[r2SCAN+SOC] LaZn4Ga2 (space group No. 65), at 20 GPa: DOS within ~0.2 eV of E_F = 0.245 states/eV per atom
[TM] V2CrC6 (space group P6/mmm), on the lattice of V2CrB6: DOS within ~0.2 eV of E_F = 0.704 states/eV per atom, spin polarisation near the Fermi level = 28.80 %, highest spin moment of any atom = 1.772 Bohr magnetons
[LDA] WTi2S2Te4 (space group No. 156), on the lattice of WMo2S2Te4: DOS within ~0.2 eV of E_F = 0.778 states/eV per atom
[LDA] In4NAs3 (space group No. 156), +1% uniaxial strain along [0001]: DOS within ~0.2 eV of E_F = 0.112 states/eV per atom
[TASK] MnAu3Ga (space group No. 11), spins alternating (010) planes: DOS within ~0.2 eV of E_F = 0.249 states/eV per atom, highest spin moment of any atom = 4.327 Bohr magnetons
[LDA] TaMo2W3Al2 (space group No. 5): DOS within ~0.2 eV of E_F = 0.311 states/eV per atom
[MS-PBEl] ZrCo7 (space group No. 187), on the lattice of TiCo7: DOS within ~0.2 eV of E_F = 0.846 states/eV per atom, spin polarisation near the Fermi level = -56.77 %, highest spin moment of any atom = 1.666 Bohr magnetons
[GGA-PBEsol] MoZrCN (space group No. 99): DOS within ~0.2 eV of E_F = 0.544 states/eV per atom
[LDA] Y2CoPdC (space group No. 123): DOS within ~0.2 eV of E_F = 0.482 states/eV per atom
[r²SCAN] CoNi2InSb (space group No. 156), on the lattice of PdNi2InSb: DOS within ~0.2 eV of E_F = 0.792 states/eV per atom, G_VRH = 43.60 GPa, aggregate Young's modulus Y (VRH) = 113.9 GPa, C11 = 175.1 GPa, C12 = 103.5 GPa, C13 = 43.39 GPa
[LDA] tetragonal Mo2B (space group I4/mcm), +1% biaxial strain in the (001) plane, other dimensions held: DOS within ~0.2 eV of E_F = 0.743 states/eV per atom
[r²SCAN] T′-La2CuO4 (space group I4/mmm), +3.6% shear strain between [001] and [110]: DOS within ~0.2 eV of E_F = 0.108 states/eV per atom, E(ε) − E(0) = 2.737 meV/atom, shearing stress = 1.695 GPa
[HSEsol] RhNiCu3Al5 (space group No. 99): DOS within ~0.2 eV of E_F = 0.231 states/eV per atom
[r2SCAN+D3(BJ)] Ti2SiBiTe2 (space group No. 115): DOS within ~0.2 eV of E_F = 0.441 states/eV per atom, G_VRH = 45.05 GPa, aggregate Young's modulus Y (VRH) = 115.8 GPa, C11 = 136.2 GPa, C12 = 82.79 GPa, C13 = 50.11 GPa
[r²SCAN] Cd6Ag2Ga (space group P-3m1): DOS within ~0.2 eV of E_F = 0.281 states/eV per atom
[OFR2] Ca3Ag2Ga (space group No. 123), +1% biaxial strain in the (100) plane: DOS within ~0.2 eV of E_F = 0.599 states/eV per atom
[SCAN] AlB2-type hafnium diboride (space group No. 191): DOS within ~0.2 eV of E_F = 0.089 states/eV per atom
[optB88-vdW] MgV4Co5 (space group No. 123): DOS within ~0.2 eV of E_F = 0.982 states/eV per atom, spin polarisation near the Fermi level = 53.82 %, highest spin moment of any atom = 1.211 Bohr magnetons
[PBEsol+SOC] NiFe3O6 (space group No. 65) (remark: not the ground state): DOS within ~0.2 eV of E_F = 1.037 states/eV per atom, highest spin moment of any atom = 2.363 Bohr magnetons, largest orbital moment magnitude on any atom = 0.184 Bohr magnetons
[mTASK] RuAg3Co2 (space group No. 156): DOS within ~0.2 eV of E_F = 0.547 states/eV per atom, spin polarisation near the Fermi level = -49.04 %, highest spin moment of any atom = 2.182 Bohr magnetons
[MVS] BaAuSn3 (space group No. 107), -3% biaxial strain in the (001) plane, other dimensions held: DOS within ~0.2 eV of E_F = 0.180 states/eV per atom
[r²SCAN] Mo2VSi2 (space group No. 127), +2.4% biaxial strain in the (001) plane, other dimensions held: DOS within ~0.2 eV of E_F = 0.790 states/eV per atom, E(ε) − E(0) = 23.64 meV/atom, mean biaxial stress (tension positive) = 10.83 GPa
[LAK] Sc5IrIn4 (space group No. 123), +0.5% biaxial strain in the (001) plane: DOS within ~0.2 eV of E_F = 0.733 states/eV per atom
[LDA (VWN)] Ce2CuO4 (space group No. 139): DOS within ~0.2 eV of E_F = 1.562 states/eV per atom, spin polarisation near the Fermi level = 73.52 %, highest spin moment of any atom = 0.552 Bohr magnetons